Computed values

[optB88-vdW//rev-vdW-DF2] the reaction Mo(N(CH3)2)4(g) + 4 Si2Cl6(g) → MoSi2(s) + 6 SiCl4(g) + 4 CH3NCH2(g) + 2 H2(g) (remark: this method missed its lab check, putting depositions too far uphill): electronic energy of reaction = 2.09 eV, ΔrG at 200 °C, pi = 1 bar for every gas = -3.11 eV, ΔrG at 300 °C, pi = 1 bar for every gas = -4.02 eV, ΔrG at 400 °C, pi = 1 bar for every gas = -4.93 eV